Formula & Symmetry & Method & Result \\
\hline
BiCFN2 & #47 & HSE06 hybrid DFT & high-frequency relative permittivity 4.71; frequency of the lowest-lying optic mode at the zone centre -65 cm-1; highest Γ-point phonon frequency including LO–TO splitting 2227 cm-1 \\
lanthanum scandium oxide (La17Sc15O48) & #2 & r2SCAN meta-GGA & high-frequency relative permittivity 4.60; frequency of the lowest-lying optic mode at the zone centre 37 cm-1; highest Γ-point phonon frequency including LO–TO splitting 663 cm-1; average polar-mode frequency ⟨ω⟩ 169 cm-1 \\
mercury aluminum sulfide (HgAlS2) & #14 & r2SCAN meta-GGA & high-frequency relative permittivity 6.18 \\
Na2Ti3O7 & P21/m & r2SCAN meta-GGA & high-frequency relative permittivity 4.18; frequency of the lowest-lying optic mode at the zone centre 69 cm-1; highest Γ-point phonon frequency including LO–TO splitting 955 cm-1; wavenumber of the lowest infrared-active vibration 70 cm-1; birefringence Δn at zero frequency 3.73 \\